Calculated properties

A $\mathrm{V_{Ni}}^{0}$ center (next to 4 Cu and 8 Ni) in Ni$_3$Cu$_4$ (I4/mmm) (35-atom supercell) was studied in BEEF-vdW (remark: doubtful), where its spin polarization ratio near the Fermi energy equals -24.57 % and its net spin magnetization integrated over the cell equals 3.681 μB.

A neutral Ti vacancy (14-fold site) in Ti3Fe4Ga (P4/mmm) (32-atom cell) was studied in DFT-PBEsol, where its spin polarization ratio near the Fermi energy equals -31.93 %, its net spin magnetization integrated over the cell equals 4.912 μB and its max. atomic spin moment m$_s$ equals 1.224 μB.

Within DFT-PBEsol, Mg substituting for In in U2Ni2In (P4/mbm) (1 in 6) (remark: doubtful: the average over energy may be far from the value at the Fermi level itself, and can even change the other way) is found to have a spin polarization ratio near the Fermi energy of 50.75 %.

A $\mathrm{Mn_{Ta}}$ center (site 1 of 2) in 6R-TaS$_2$ (1 out of 8) was studied in DFT-HSE06 (remark: doubtful), where its spin polarization ratio near the Fermi energy equals -14.17 % and its net spin magnetization integrated over the cell equals 7.808 μB.

Within HSE03, PtNi$_2$Cu$_3$(010) surface (Cm) (thickness t = 3.9 Å) (remark: doubtful) is found to have a spin polarization ratio near the Fermi energy of -3.00 %.

Within DFT-HSE06, a thin (110)-oriented layer of Ir$_2$ZnAl (~13 Å thick, outermost Ir replaced by Co) is found to have a spin polarization ratio near the Fermi energy of -1.57 % and a max. atomic spin moment m$_s$ of 1.821 μB.

CoIn$_5$(100) surface (I4/mcm) (thickness t = 3.5 Å) was studied in DFT-r2SCAN, where its spin polarization ratio near the Fermi energy equals 18.25 % and its max. atomic spin moment m$_s$ equals 1.107 μB.

Within DFT-HSE06, orthorhombic MnNiGe(010) surface (Pnma) (thickness t = 7.3 Å) is found to have a spin polarization ratio near the Fermi energy of -19.00 % and a max. atomic spin moment m$_s$ of 4.360 μB.

Ga$_4$Fe$_4$N (I4/mmm) was studied in DFT-PBEsol, where its spin polarization ratio near the Fermi energy equals -33.88 % and its max. atomic spin moment m$_s$ equals 1.417 μB.

Mn substituting for Pd in PdAl2 (Fm-3m) (1 in 16) was studied in DFT-HSE06, where its spin polarization ratio near the Fermi energy equals -3.97 % and its max. atomic spin moment m$_s$ equals 4.013 μB.

The (110) surface of MnCo2Al (Fm-3m) (4.0 Å film) was studied in DFT-PBEsol (remark: doubtful), where its spin polarization ratio near the Fermi energy equals 24.50 %.

A (100) film of Sr2Pd2Ga (about 10 Å thick (on the ordered crystal's own axes), with Eu for the outermost Sr) was studied in DFT-PBEsol, where its spin polarization ratio near the Fermi energy equals 56.23 % and its max. atomic spin moment m$_s$ equals 6.852 μB.